Computed values

NbPt (No. 166) by vdW-DF-cx (remark: doubtful: it includes the strain energy of another functional's geometry) → ΔE relative to Pmma 300.3 meV per atom
cubic GeSe by DFT-LDA → ΔE relative to Pmma -139.5 meV per atom
CrRh (R-3m) by SCAN (remark: not the ground state; doubtful: it includes the strain energy of another functional's geometry) → ΔE relative to Pmma 150.8 meV per atom